Simulation summary

α-quartz SiO₂ [No. 154], substitutional zinc impurity at the silicon site, total spin moment of 0 μB in the 0 charge state and 1 μB in the -1 charge state by r²SCAN (remark: the spin is unsure; this method missed its lab check) → trap level Et − Ev (0/-) 0.78 eV, trap depth Ec − Et (0/-) 5.83 eV
am-Ga₂O₃, O atom (bonded to 3 Ga at 1.90 to 2.05 Å), non-defective cell, melt-quench realization 3 by r²SCAN (remark: such values missed their lab check; a learned potential made the glass) → ¹⁷O quadrupole coupling constant (C_Q) 3.48 MHz, asymmetry ηQ of the quadrupole coupling tensor 0.58